| Formula | Functional | Remark | Result |
|---|---|---|---|
| glassy S0.64Ge0.29Te0.07 | r2SCAN+rVV10 | a learned potential made the glass | mean Z*_Ge 2.49 e; mean Z*_S -1.19 e; mean Z*_Te 0.45 e |
| glassy Ga0.42Si0.3W0.2In0.08O1.95 | r2SCAN+rVV10 | a learned potential made the glass; the cells have voids | mean Z*_Ga 3.00 e; mean Z*_In 3.28 e; mean Z*_O -1.76 e; mean Z*_Si 3.34 e; mean Z*_W 4.63 e |
| glassy silicon aluminum hafnium oxynitride (Al/(Si+Al+Hf) = 0.31, Hf/(Si+Al+Hf) = 0.29, N/(N+O) = 0.13) | r2SCAN+rVV10 | a learned potential made the glass | mean Z*_Al 2.83 e; mean Z*_Hf 4.53 e; mean Z*_N -2.33 e; mean Z*_O -1.99 e; mean Z*_Si 3.32 e |
| glassy Si0.84B0.16O1.92 | r2SCAN+rVV10 | a learned potential made the glass | mean Z*_B 2.23 e; mean Z*_O -1.58 e; mean Z*_Si 3.20 e |
| glassy Ta0.54Ti0.36Bi0.1O2.22 | r2SCAN+rVV10 | a learned potential made the glass | mean Z*_Bi 4.58 e; mean Z*_O -2.62 e; mean Z*_Ta 6.46 e; mean Z*_Ti 5.12 e |
| amorphous Nb62Ti20Si7Te11 oxide | r2SCAN+rVV10 | a learned potential made the glass | mean Z*_Nb 6.26 e; mean Z*_O -2.48 e; mean Z*_Si 4.37 e; mean Z*_Te 4.53 e; mean Z*_Ti 5.26 e |
| glassy In0.55Zn0.24Zr0.21O1.48 | r2SCAN+rVV10 | a learned potential made the glass | mean Z*_In 3.27 e; mean Z*_O -2.27 e; mean Z*_Zn 2.15 e; mean Z*_Zr 4.95 e |
| glassy Zn0.74Si0.14W0.12O1.38 | r2SCAN+rVV10 | a learned potential made the glass | mean Z*_O -1.95 e; mean Z*_Si 3.20 e; mean Z*_W 5.20 e; mean Z*_Zn 2.19 e |
| glassy La0.54Y0.24Al0.22O1.5 | r2SCAN+rVV10 | a learned potential made the glass | mean Z*_Al 2.66 e; mean Z*_La 4.02 e; mean Z*_O -2.42 e; mean Z*_Y 3.67 e |
| amorphous Si67B33 oxynitride with 18% N | r2SCAN+rVV10 | a learned potential made the glass | mean Z*_B 2.11 e; mean Z*_N -1.92 e; mean Z*_O -1.67 e; mean Z*_Si 3.25 e |
| glassy Hf0.7Al0.22Zr0.08O1.89 | r2SCAN+rVV10 | a learned potential made the glass | mean Z*_Al 3.01 e; mean Z*_Hf 4.90 e; mean Z*_O -2.37 e; mean Z*_Zr 5.08 e |
| glassy Si0.79K0.21O1.68 | r2SCAN+rVV10 | a learned potential made the glass | mean Z*_K 1.17 e; mean Z*_O -1.62 e; mean Z*_Si 3.15 e |
| glassy boron aluminum magnesium silicon oxynitride (Al/(B+Al+Mg+Si) = 0.28, Mg/(B+Al+Mg+Si) = 0.13, Si/(B+Al+Mg+Si) = 0.05, N/(N+O) = 0.25) | r2SCAN+rVV10 | a learned potential made the glass | mean Z*_Al 2.76 e; mean Z*_B 2.07 e; mean Z*_Mg 2.12 e; mean Z*_N -1.99 e; mean Z*_O -1.72 e; mean Z*_Si 3.15 e |
| amorphous Ge20In8Se72 | r2SCAN+rVV10 | a learned potential made the glass | mean Z*_Ge 2.43 e; mean Z*_In 2.77 e; mean Z*_Se -0.98 e |
| glassy Se0.65Ge0.18Sb0.17 | r2SCAN+rVV10 | a learned potential made the glass | mean Z*_Ge 2.52 e; mean Z*_Sb 2.82 e; mean Z*_Se -1.45 e |
| glassy hafnium aluminum oxynitride (Al/(Hf+Al) = 0.43, N/(N+O) = 0.18) | r2SCAN+rVV10 | a learned potential made the glass | mean Z*_Al 2.94 e; mean Z*_Hf 4.70 e; mean Z*_N -2.81 e; mean Z*_O -2.32 e |